Computed values

Task: estimate the HSE06 (relaxed in HSE06) result for oxygen interstitial in melt-quenched amorphous InGaZnO$_4$ (270 K/ps) (at a site where it rests at charge 0 as a peroxide ion, with O bonded to Ga at 1.84 Å, Zn at 2.01 Å, and O bonded to In at 2.13 Å) (remark: a learned potential made the glass; not checked against measurements, and a related check on crystals missed; one site in one model; a lower form of another sort isn't counted).
Answer: E$_{CBM}$ - E(-1/-2) 1.50 eV and E(-1/-2) - E$_{VBM}$ 0.91 eV